Computed values

With G0W0@ωB97X-D3(BJ)//ωB97X-D3(BJ), we obtain for gaseous MoF2Cl (name: chlorodifluoromolybdenum) (remark: not checked against measurements) an electron binding energy of occupied level 7, numbered downward from the highest with degenerate levels taken together of 13.5 eV, an electron binding energy of occupied level 8, numbered downward from the highest with degenerate levels taken together of 13.7 eV, an electron binding energy of occupied level 9, numbered downward from the highest with degenerate levels taken together of 15.2 eV, an electron binding energy of occupied level 10, numbered downward from the highest with degenerate levels taken together of 15.7 eV, an electron binding energy of occupied level 11, numbered downward from the highest with degenerate levels taken together of 16.4 eV and an electron binding energy of occupied level 12, numbered downward from the highest with degenerate levels taken together of 16.7 eV.

With HISS, we obtain for silicon dangling bond with two Si neighbors and one O neighbor, near the interface between Si(001) and SiO2 (1.2 Å into the Si from interface 1, total charge +1, reaction: Si-H + H on an anion → bare Si + H2) (remark: one path at one site in one model; the same calculation in HSE06 missed its lab check) a transition-state energy ETS referenced to an isolated neutral DB, H2(g) and a hole at the silicon valence band edge of 0.15 eV and a final-state energy relative to the isolated neutral dangling bond, gas-phase H2 and a hole at the Si VBM of -0.49 eV.

Calculations on the gas-phase abstraction (η6-ethylbenzene)(η4-1,3-butadiene)ruthenium + Br → Ru(cyclo[C(CHCH3)CHCHCHCHCH])(CH2CHCHCH2) + HBr (PhEt: ethylbenzene) with PBE0-D3(BJ)//ωB97X-D3(BJ) (remark: the same calculation in ωB97M-V missed its lab check on activation energies; the saddle lies below the separated products) yield an enthalpy barrier at 298 K with respect to the free reactants on the doublet potential energy surface of -40.0 kJ mol⁻¹.

Calculations on a near-interface Ga dangling bond with three N back-bonds at Si3N4 on both polar faces of GaN (0.6 Å into the GaN from interface 1, the Ga face, (0001), of GaN against Si3N4, total charge 0, reaction: Ga• + HF → Ga-F + H) with RPBE (remark: one path at one site in one model; the released atom ends up bonded, not free; an end point may not be fully relaxed; not checked against measurements) yield an initial-state energy relative to the isolated neutral dangling bond and gas-phase HF of 1.43 eV.

Calculations on an O atom (bonded to 1 In and 3 Zn; 3.58 Å from the defect) at interstitial H (charge -1; as H on metal; nearest metals Zn at 1.9 Å, In at 1.9 Å, Zn at 2.2 Å, Zn at 2.5 Å and Zn at 3.2 Å) in amorphous In-Ga-Zn-O (In:Ga:Zn = 1:1:4) with r²SCAN (remark: such values missed their lab check; a learned potential made the glass; usually not the lowest form at this charge; includes a lasting rearrangement of the glass; the sign means little, as η is near 1) yield a ¹⁷O quadrupole coupling constant (C_Q) of 2.51 MHz and an EFG asymmetry parameter η of 0.99.

With r2SCAN+rVV10 with HSE06 band edges, we obtain for interstitial Au (Au_i) in rhombohedral Bi2Te3 (remark: a charge may not be stable; a lower state may be missing; spin-orbit coupling matters here, and is left out; less sure for a partly filled d or f shell; this method missed its lab check) a (-1/+1) charge transition level above the VBM of 0.81 eV and a (-1/+1) charge transition level below the CBM of 0.03 eV.

With r2SCAN+rVV10 with HSE06 band edges, we obtain for K on Zn's site in MgZnSe2 in P-4m2 (an ordered alloy, in the growth that favours it most, with chemical potentials relative to the elements of -2.2 eV for K and -1.53 eV for Zn) (remark: not converged with the cell's size; not checked against measurements) an energy of formation for net charge +1 with the electron chemical potential at the VBM of 2.23 eV, an energy of formation for net charge -1 with the electron chemical potential at the VBM of 2.96 eV and a defect formation energy at mid-gap of 1.48 eV.

With rev-vdW-DF2, we obtain for outward C migration at the Al-terminated (110) surface of TiAl in its γ phase (indices of the four-atom cell, 1.5 C atoms/nm², from its most stable site 2.15 to 5 Å deep to that up to 2.15 Å deep) (remark: not checked against measurements; a whole plane shifted sideways, so it may depend on the slab's size) an overall ΔE‡ (no ZPE correction) of 2.30 eV, a ZPE correction to Ea of -0.04 eV and a ν0(300 °C) of 1.1e+13 s⁻¹.

With r²SCAN, we obtain for a Zn atom (bonded to 4 O at 1.96 to 1.99 Å) in amorphous In-Ga-Zn-O (In:Ga:Zn = 1:3:6) (defect-free, quenched sample 6) (remark: such values missed their lab check; a learned potential made the glass) a zinc-67 quadrupolar coupling C_Q of 23.3 MHz and an EFG asymmetry parameter η of 0.42.

Calculations on an Al atom (bonded to 4 O at 1.83 to 1.92 Å and 1 W at 3.22 Å; 2.0 Å from the defect's centre; 2.8 Å into the amorphous Al2O3 from the electrode's outer plane) at an O vacancy (1.4 Å outside the electrode's outer plane) in a stack of W(110)/a-Al2O3/W(110) stack with 6.2 extra O atoms per nm² with PBEsol ΔSCF on r2SCAN geometries (remark: atoms' shifts narrowly missed their lab check; one small model of the interface; the stack has a lower, rebuilt form; the frozen core made Al's shifts 12% off in test molecules) yield an Al 2p core-level shift relative to the same atom in the defect-free structure of -0.54 eV, an initial-state Al 2p binding energy shift relative to the same atom in the defect-free structure of -0.07 eV and an Al 2p ΔBE, final-state part (with defect minus without, same atom) of -0.47 eV.

With a mean-field microkinetic model on r2SCAN+rVV10//rev-vdW-DF2 (worse than guessing on published processes), we obtain for thermal ALD of Ni2Si on Ni-terminated δ-Ni2Si(100) (axes b < a < c) from Ni(Me-amd)2, then Si3H8 (doses: 10 Pa for 2 s then 100 Pa for 10 s, with 5 s purges, Me-amd: N,N'-dimethylacetamidinate) (remark: this model missed its lab check; growth from the precursor alone may be false; the precursor already loosens a ligand as it lands; the model has no sink for the precursor's carbon, so any that stays limits growth; saturation is unsure, as dense layers rebuild the surface; unlimited, CVD-like growth from an endless supply of gas, off the film's composition) a net growth per cycle (GPC) of Ni at 100 °C of 53 atoms/nm² and a net growth per cycle (GPC) of Si at 100 °C of 110 atoms/nm².

With HSE06 + one-dimensional multiphonon theory, we obtain for Sc on Si's site next to vanadium (V, which isn't a vacancy) on Si's site in 4H-SiC in P63mc (on the quasi-cubic site of Si and the quasi-cubic site of Si, net spin 0 μB at charge 0 and 1 μB at charge -1, in a metastable form at charge 0) (remark: other routes probably dominate; such values missed their lab check badly, and real capture can be far faster) a direct multiphonon electron capture cross-section at 300 K, charge state 0 of 1.1e-20 cm², a direct multiphonon electron capture cross-section at 150 K, charge state 0 of 1.2e-20 cm², a direct multiphonon electron capture cross-section at 450 K, charge state 0 of 1.8e-20 cm², a Cn (300 K, direct multiphonon capture, defect charge q = 0 before capture) of 2.2e-13 cm³/s, a local Arrhenius activation energy of the electron-capture cross-section σn at about 300 K, trap charge 0 before capture of 0.02 eV and a hole-capture cross section of the -1 charge state at 300 K, direct multiphonon process of 1e-20 cm².